transition-state theory on rev-vdW-DF2//r2SCAN+rVV10 gives tricarbonyl(trimethylenemethane)ruthenium adsorbed on a full inhibitor layer of butylphosphonic acid (bound by BuPO3H2 + OH* → PC4H10O3* + H2O; 5.4 per nm²) on amorphous Al2O3 with 7.2 OH per nm² (1.11 nm² cell, gas at 10 Pa) (remark: not checked against measurements; one patch of a glass that a learned potential made; the reference layer relaxed to a lower form; the slab has a lower form; with estimated vibrations) a log10 θ_eq of the intact molecule at 250 °C, neglecting reactions of -9.7. transition-state theory on HSE06-D3(BJ)//r2SCAN+rVV10 gives bis(2,4-dimethylpentadienyl)ruthenium adsorbed on AlN(0001) with 3/4 ML NH2 and 1/4 ML NH3 on the top-layer Al atoms (at a gas pressure of 10 Pa, in a 1.00 nm² simulation cell) (remark: not checked against measurements; the polar slab has an unscreened field) a log10 θ_eq of the intact molecule at 250 °C, neglecting reactions of -7.3. transition-state theory on rev-vdW-DF2//r2SCAN+rVV10 predicts that Mo(C6H6)2 adsorbed on a full inhibitor layer of acetic acid (bound by AcOH + OH* → C2H3O2* + H2O; 3.4 per nm²) on amorphous SiO2 with 4.1 OH per nm² (1.45 nm² cell, gas at 10 Pa) (remark: not checked against measurements; a structure isn't fully relaxed; one patch of a glass that a learned potential made; the slab has a lower form; with estimated vibrations) has a log10 θ_eq of the intact molecule at 250 °C, neglecting reactions of -7.3. transition-state theory on optB88-vdW//r2SCAN+rVV10 gives tricarbonyl(1,3-cyclohexadiene)ruthenium adsorbed on a full inhibitor layer of pyridine (bound by pyridine → pyridine*; 2.5 per nm²) on bare ruthenium(0001) (at a gas pressure of 10 Pa, in a 1.57 nm² simulation cell) (remark: not checked against measurements; it binds more strongly between the inhibitors; with estimated vibrations) a log10 θ_eq of the intact molecule at 250 °C, neglecting reactions of -7.4. transition-state theory on r2SCAN+rVV10 predicts that tricarbonyl(trimethylenemethane)ruthenium adsorbed on a full inhibitor layer of ethanol (bound by EtOH + OH* → C2H5O* + H2O; 5.9 per nm²), less one molecule per cell, on non-crystalline HfO2 with 6.7 surface OH groups per square nanometer (at a gas pressure of 10 Pa, in a 1.19 nm² simulation cell) (remark: not checked against measurements; one patch of a glass that a learned potential made; with estimated vibrations) has a log10 θ_eq of the intact molecule at 250 °C, neglecting reactions of -8.0. transition-state theory on ωB97M-V//r2SCAN+rVV10 gives H2O adsorbed on a full inhibitor layer of benzotriazole (bound by benzotriazole + NH2* → C6H4N3* + NH3; 3.4 per nm²) on NH2/NH-terminated amorphous Si3N4 (4.3 NH2/nm², 4.3 NH/nm²) (at a gas pressure of 10 Pa, in a 1.16 nm² simulation cell) (remark: r2SCAN+rVV10 missed its lab check on layers' densities and losses; one patch of a glass that a learned potential made; the slab has a lower form) a log10 θ_eq of the intact molecule at 250 °C, neglecting reactions of -6.3. transition-state theory on r2SCAN+rVV10 predicts that TaCl5 adsorbed on a full inhibitor layer of aniline (bound by aniline → C6H6N* + ½ H2; 2.6 per nm²), less one molecule per cell, on bare molybdenum(110) (at a gas pressure of 10 Pa, in a 1.54 nm² simulation cell) (remark: not checked against measurements; with estimated vibrations) has a log10 θ_eq of the intact molecule at 400 °C, neglecting reactions of 0.0. transition-state theory on HSE06-D3(BJ)//r2SCAN+rVV10 predicts that H2 adsorbed on amorphous TiO2 slab with a coverage of 4.1 OH nm⁻², holding the Ru(dmbd)(CO)2 fragment left when Ru(dmbd)(CO)3 loses CO (at a gas pressure of 10 Pa, in a 1.46 nm² simulation cell) (remark: not checked against measurements; one patch of a glass that a learned potential made) has a log10 θ_eq of the intact molecule at 250 °C, neglecting reactions of -6.5. transition-state theory on optB88-vdW//r2SCAN+rVV10 predicts that tricarbonyl(2,3-dimethylbutadiene)ruthenium adsorbed on bare TiN(100) slab (at a gas pressure of 10 Pa, in a 1.16 nm² simulation cell) (remark: not checked against measurements) has a log10 θ_eq of the intact molecule at 250 °C, neglecting reactions of -2.0. transition-state theory on optB88-vdW//r2SCAN+rVV10 predicts that H2 adsorbed on Si(100)-(2×1), with one H on each dimer atom, carrying the product of Mo(CO)6 → Mo(CO)5* + CO (at a gas pressure of 10 Pa, in a 1.18 nm² simulation cell) (remark: not checked against measurements) has a log10 θ_eq of the intact molecule at 250 °C, neglecting reactions of -6.8. transition-state theory on r2SCAN+rVV10 predicts that MoCl5 adsorbed on a full inhibitor layer of trimethylamine (bound by NMe3 → C3H8N* + ½ H2; 3.4 per nm²) on bare tungsten(110) (at a gas pressure of 10 Pa, in a 1.48 nm² simulation cell) (remark: not checked against measurements; with estimated vibrations) has a log10 θ_eq of the intact molecule at 400 °C, neglecting reactions of 0.0. transition-state theory on ωB97M-V//r2SCAN+rVV10 gives tricarbonyl(trimethylenemethane)ruthenium adsorbed on a full inhibitor layer of ethanol (bound by EtOH + OH* → C2H5O* + H2O; 4.7 per nm²), less one molecule per cell, on non-crystalline Ta2O5 with 4.7 surface OH groups per square nanometer (at a gas pressure of 10 Pa, in a 1.27 nm² simulation cell) (remark: not checked against measurements; one patch of a glass that a learned potential made; the slab has a lower form; with estimated vibrations) a log10 θ_eq of the intact molecule at 250 °C, neglecting reactions of -7.6.